Calculated properties

compound & space group & system & theory & remark & result \\
\hline
HfSi(10-10) surface & P6$_{3}$/mmc, #194 & 6.4 Å slab & GGA-PBEsol & - & γ$_{surf}$ 1.52 J/m2 \\
GeSi$_{5}$(100) surface & I-4m2, #119 & 7.7 Å slab, dangling bonds saturated with H & HSE06@PBE & - & electron affinity (EA) 3.19 eV \\
Ru$_{5}$Rh & C2/m, #12 & - & GGA-PBEsol & - & a 13.85 Å; lattice parameter b 2.664 Å; cell parameter along the c axis 4.617 Å; mass per unit volume 12.57 g/cc; ⟨d$_{NN}$⟩ 2.638 Å; cell angle beta (conventional cell) 109.5 ° \\
PbSiGe$_{2}$ & P-4m2, #115 & gallium replacing silicon (Ga$_{\mathrm{Si}}$), 1 out of 8 & DFT-LDA & doubtful: it includes the strain energy of another functional's geometry & substitutional energy -0.33 eV \\